{"compound": "HgNa2Se2", "space_group": "I4/mmm", "system": "(100) slab, 10.6 Å thick", "method": "DFT-PBEsol", "conduction band minimum below the vacuum level [eV]": 3.65}
{"compound": "MoTe2", "system": "Al substituting for Mo in a sheet, 1 in 12", "method": "hybrid DFT (HSE06)", "remark": "doubtful", "conduction band minimum below the vacuum level [eV]": 4.45}
{"compound": "Cu2HfSSe2", "space_group": "C2/m", "system": "(001) slab, 6.6 Å thick", "method": "hybrid DFT (HSE06)", "conduction band minimum below the vacuum level [eV]": 3.48}
{"compound": "CaO3Sn", "system": "thin (110)-oriented layer, ~12 Å thick, indexed on the ordered crystal's axes, outermost Ca replaced by Ba", "method": "hybrid DFT (HSE06)", "remark": "doubtful: the cells may differ in a second way, such as a distortion that only some of them made, so their differences needn't come from the stated change", "conduction band minimum below the vacuum level [eV]": 1.89}
{"compound": "Ag2CdGeSe2Te2", "space_group": "Fmm2", "system": "(110) surface, 6.1 Å film", "method": "hybrid DFT (HSE06)", "conduction band minimum below the vacuum level [eV]": 4.03}
{"compound": "ordered In0.2Ga0.8P0.8As0.2", "space_group": "Cm", "system": "(010) slab, 5.9 Å thick", "method": "DFT (r2SCAN)", "conduction band minimum below the vacuum level [eV]": 4.83}
{"compound": "ordered Cd0.75Hg0.25Se", "space_group": "Pmc21", "system": "(010) slab, 14.9 Å thick", "method": "DFT-PBEsol", "conduction band minimum below the vacuum level [eV]": 4.86}
{"compound": "ordered Mg0.25Cd0.5Hg0.25Te", "system": "thin (11-20)-oriented layer, thickness ≈ 9 Å, Se substituted for the outermost Te", "method": "HSEsol", "conduction band minimum below the vacuum level [eV]": 4.16}